Computed values

Calculations on La2HfZrO7 [Cm] with r2SCAN+D3(BJ)-ATM yield a formation energy per atom of -3.68 eV per atom.